crystal  symmetry  functional  result
Ga$_{9}$Au$_{5}$Cs  P6$_{3}$/mmc  r2SCAN  Cs 5p PDOS per atom integrated over occupied states 5.9; occupied Cs 5p band centre relative to E$_{F}$ -9.30 eV; Au 5d PDOS per atom integrated over occupied states 9.5; occupied Au 5d band centre relative to E$_{F}$ -5.39 eV; Ga 4s PDOS per atom integrated over occupied states 1.2; occupied Ga 4s band centre relative to E$_{F}$ -6.32 eV
Ti  Fmmm  r2SCAN  Ti 3d PDOS per atom integrated over occupied states 3.0; occupied Ti 3d band centre relative to E$_{F}$ -1.05 eV
Sn$_{4}$PtNi$_{3}$Ca$_{2}$  P$\bar{4}$m2  r2SCAN  Ni 3d PDOS per atom integrated over occupied states 9.0; occupied Ni 3d band centre relative to E$_{F}$ -1.74 eV; Pt 5d PDOS per atom integrated over occupied states 9.1; occupied Pt 5d band centre relative to E$_{F}$ -3.58 eV; Sn 5s PDOS per atom integrated over occupied states 1.5; occupied Sn 5s band centre relative to E$_{F}$ -7.77 eV
AgLuOTe  P4/nmm  r2SCAN  O 2p PDOS per atom integrated over occupied states 4.9; occupied O 2p band center relative to the valence band maximum -4.62 eV; Te 5s PDOS per atom integrated over occupied states 1.8; occupied Te 5s band center relative to the valence band maximum -11.36 eV; Te 5p PDOS per atom integrated over occupied states 4.7; occupied Te 5p band center relative to the valence band maximum -2.66 eV
AlPd$_{4}$NiAs  P4/mmm  r2SCAN  Ni 3d PDOS per atom integrated over occupied states 8.9; occupied Ni 3d band centre relative to E$_{F}$ -1.27 eV; Pd 4d PDOS per atom integrated over occupied states 9.2; occupied Pd 4d band centre relative to E$_{F}$ -3.54 eV; Al 3p PDOS per atom integrated over occupied states 2.1; occupied Al 3p band centre relative to E$_{F}$ -4.14 eV
PtLa$_{3}$  Pnma  r2SCAN  La 5d PDOS per atom integrated over occupied states 2.2; occupied La 5d band centre relative to E$_{F}$ -1.43 eV; La 4f PDOS per atom integrated over occupied states 0.1; occupied La 4f band centre relative to E$_{F}$ -1.66 eV; Pt 5d PDOS per atom integrated over occupied states 8.8; occupied Pt 5d band centre relative to E$_{F}$ -3.66 eV
C$_{28}$H$_{20}$Br$_{2}$HgN$_{8}$O$_{2}$  P$\bar{1}$  r2SCAN+rVV10  N 2p PDOS per atom integrated over occupied states 3.5; occupied N 2p band center relative to the valence band maximum -4.88 eV; H 1s PDOS per atom integrated over occupied states 0.7; occupied H 1s band center relative to the valence band maximum -6.27 eV; Br 4p PDOS per atom integrated over occupied states 5.6; occupied Br 4p band center relative to the valence band maximum -1.87 eV
La$_{3}$Ba$_{2}$Te$_{6}$  C2/m  r2SCAN+rVV10  Ba 5p PDOS per atom integrated over occupied states 6.0; occupied Ba 5p band centre relative to E$_{F}$ -14.60 eV; La 5d PDOS per atom integrated over occupied states 1.9; La 4f PDOS per atom integrated over occupied states 0.2; occupied La 4f band centre relative to E$_{F}$ -2.75 eV; Te 5s PDOS per atom integrated over occupied states 1.7
Sn$_{2}$RhCoTa$_{2}$  Pm  r2SCAN  Ta 5d PDOS per atom integrated over occupied states 3.9; occupied Ta 5d band center relative to the valence band maximum -2.02 eV; Co 3d PDOS per atom integrated over occupied states 8.0; occupied Co 3d band center relative to the valence band maximum -1.62 eV; Rh 4d PDOS per atom integrated over occupied states 8.3; occupied Rh 4d band center relative to the valence band maximum -3.03 eV
MoV$_{2}$Hf  Immm  r2SCAN  Hf 5d PDOS per atom integrated over occupied states 3.1; occupied Hf 5d band centre relative to E$_{F}$ -1.87 eV; V 3d PDOS per atom integrated over occupied states 3.8; occupied V 3d band centre relative to E$_{F}$ -1.32 eV; Mo 4d PDOS per atom integrated over occupied states 5.5; occupied Mo 4d band centre relative to E$_{F}$ -1.91 eV
FeMoVTa  F$\bar{4}$3m  r2SCAN  Fe 3d PDOS per atom integrated over occupied states 6.7; occupied Fe 3d band centre relative to E$_{F}$ -2.56 eV
NbHfSrBaO$_{6}$  F$\bar{4}$3m  r2SCAN  O 2p PDOS per atom integrated over occupied states 5.0; occupied O 2p band centre relative to E$_{F}$ -5.85 eV
HfScAs$_{2}$  R$\bar{3}$m  r2SCAN  Sc 3d PDOS per atom integrated over occupied states 1.9; occupied Sc 3d band centre relative to E$_{F}$ -3.19 eV; Hf 5d PDOS per atom integrated over occupied states 3.0; As 4s PDOS per atom integrated over occupied states 1.5; occupied As 4s band centre relative to E$_{F}$ -11.85 eV; As 4p PDOS per atom integrated over occupied states 3.9
PrZnSn  P63/mmc  r2SCAN  Pr 5d PDOS per atom integrated over occupied states 2.4; occupied Pr 5d band centre relative to E$_{F}$ -2.18 eV; Zn 3d PDOS per atom integrated over occupied states 9.9; occupied Zn 3d band centre relative to E$_{F}$ -7.66 eV; Sn 5s PDOS per atom integrated over occupied states 1.4; occupied Sn 5s band centre relative to E$_{F}$ -7.74 eV
Sc2Pd5Al  Pbam  r2SCAN  Sc 3d PDOS per atom integrated over occupied states 1.7; occupied Sc 3d band centre relative to E$_{F}$ -3.50 eV; Pd 4d PDOS per atom integrated over occupied states 9.3; occupied Pd 4d band centre relative to E$_{F}$ -3.92 eV; Al 3p PDOS per atom integrated over occupied states 2.4; occupied Al 3p band centre relative to E$_{F}$ -3.69 eV
ZnAgLaSr  F$\bar{4}$3m  r2SCAN  Zn 3d PDOS per atom integrated over occupied states 10; occupied Zn 3d band centre relative to E$_{F}$ -7.18 eV